We ran HSE06 on Bi16Ge2Si10O47(O2) (P1) and found that its calculated E_g^SOC is 4.54 eV, its ρ_calc is 6.63 g/cm3 and its formation energy with respect to competing phases is 25 meV/atom.
When Sc2HfPt3SnSb2 (P-4m2) is calculated with HSE06, the calculated energy band gap is 0.99 eV.
We ran HSE06 on the Fe-Pt-Cu compound FePt2Cu (P4/mmm) and found that its calculated energy band gap is 0.00 eV.
When the barium indium oxide Ba3In4O9 (R32) is calculated with an optimally tuned hybrid with spin-orbit coupling, the calculated energy band gap is 3.63 eV.
We ran r2SCAN on LuAgOTe (P4/nmm) and found that its magnetic moment per atom is 0.00 μ_B/atom.
We ran G0W0 with spin-orbit coupling on the magnesium gallium tin arsenide MgGa2SnAs4 (I-42m) and found that its calculated energy band gap is 1.20 eV.
We ran r2SCAN on the sodium calcium cobalt oxide NaCa3CoO6 (C2/c) and found that its largest atomic magnetic moment is 1.41 μB, its μ_0M_s is 0.18 T and its energy of the lowest non-ferromagnetic order relative to the ferromagnetic state is 1 meV per magnetic atom.
We ran r2SCAN on the (112) surface plane of calcium magnesium molybdenum oxide Ca2MgMoO6 (P21/c) and found that its E_surf is 1.18 J m⁻².
When the (110) surface plane of aluminum iridium vanadium oxide AlIrV2O8 (C2/m) is calculated with r2SCAN+U, the H2O adsorption energy at a metal or metalloid cation site is -1.39 eV, the NH3 adsorption energy at a metal or metalloid cation site is -2.04 eV and the cation-site adsorption energy of H2O relative to that of NH3 is 0.65 eV.
When Cu2MgGeSe4 (I-4) is calculated with HSE06 with spin-orbit coupling, the minimum direct gap minus fundamental gap from HSE06 with spin-orbit coupling is 0.00 eV and the decrease in the HSE06 bandgap on including SOC is 0.07 eV.
We ran r2SCAN+rVV10 on the potassium indium antimonide K3InSb2 (P21/c) and found that its G is 12 GPa and its E is 31 GPa.
We ran r2SCAN on the titanium niobium nitride Ti4NbN5 (P63/mmc) and found that its magnetic moment per atom is 0.00 μ_B/atom.
When Sn3O4F4 (P-4m2) is calculated with r2SCAN+rVV10, the atomic volume is 12.8 Å^3/atom.
We ran HSE06 on Al5C3N (P63/mmc) and found that its calculated minimum direct energy gap is 3.07 eV.
We ran PBEsol+U+V (U and V by linear response) on CsFeGe2O6 (I41/a) (element: Fe) and found that its maximum atomic moment m_max within PBEsol+U+V is 3.70 μB.
We ran r2SCAN+rVV10 on the (0001) surface of TlSnNb2S4 (P-3m1) and found that its E_vac − E_F is 6.12 eV.
We ran PBEsol on ordered Ta1.5Nb0.5Si (111) (Cmmm) and found that its E_surf is 2.78 J m⁻².
We ran r2SCAN on Ba2TcO5 (Pnma) and found that its largest atomic magnetic moment is 0.43 μB and its μ_0M_s is 0.00 T.
We ran r2SCAN+rVV10 on K8FeSb7S16 (P-1) and found that its atomic volume is 28.5 Å^3/atom.
We ran r2SCAN on the Zr-Zn-Pb compound ZrZnPb (P63/mmc) and found that its E_form is -0.04 eV per atom.
We ran the study of doping limits (r2SCAN+rVV10, against HSE06's band edges) on NaTh2O2Te2Cl (I4/mmm) and found that its p-type doping limit above the VBM is 1.19 eV.
We ran r2SCAN+rVV10 on H(i) in beryllium aluminum tin phosphide BeAl2SnP4 (I-4) (remark: may include the filling of a band) and found that its single-atom hydrogen binding energy in the host is -1.75 eV.
When the yttrium scandium indium selenide YSc2In3Se6 (P63/mcm) is calculated with r2SCAN+rVV10, the G is 27 GPa and the E is 67 GPa.
We ran r2SCAN on the (001) surface of BaAuH (P4/nmm) (remark: perhaps lowered by a distortion) and found that its E_surf is 0.37 J m⁻².
We ran r2SCAN on V6Si7As5 (Cmm2) and found that its E_form is -0.44 eV per atom.
When V(Zn)⁰ in ZnCN2 (I-42d) is calculated with r2SCAN, the M_tot(with vacancy) − M_tot(pristine) is 0.00 μB.
When H(i) in La-Pd compound LaPd (Cmcm) is calculated with r2SCAN, the single-atom hydrogen binding energy in the host is 0.57 eV, the lattice volume expansion due to a single hydrogen interstitial is 0.9 Å3 and the change in total cell magnetisation on addition of one hydrogen atom is 0.00 μB.
When the rubidium scandium fluoride RbScF4 (Cmcm) is calculated with r2SCAN, the atomic volume is 17.7 Å^3/atom.
We ran r2SCAN on Li2WO4 (I-42d) and found that its E_form is -2.40 eV per atom. In experiments on Li2WO4 (hexagonal, R-3), the formation enthalpy is -1603.7 kJ/mol, or -2.3745 eV/atom (298 K).
When the vanadium silicide V5Si16 (C2) is calculated with r2SCAN, the E_form is -0.11 eV per atom.
We ran r2SCAN on the strontium oxide SrO (P4/mnc) and found that its mean surface energy of the equilibrium morphology is 0.61 J m⁻², its Wulff area fraction of the main facet family is 52 %, its Wulff shape flatness is 1.89, its elongation of the Wulff shape is 1, its Wadell sphericity of the Wulff polyhedron is 0.81 and its ΔE_f (5 nm particle) is -2.768 eV per atom.
When the rubidium indium telluride RbInTe2 (I4/mcm) is calculated with r2SCAN, the atomic volume is 37.4 Å^3/atom.